DFT results

At the PBEsol at r²SCAN's lattice level, a B–F defect pair (B_{C}–F_{i}) in 4H-silicon carbide (4H polytype, charge state 0, point group Cs) shows a d(B–F) at the defect of 1.473 Å.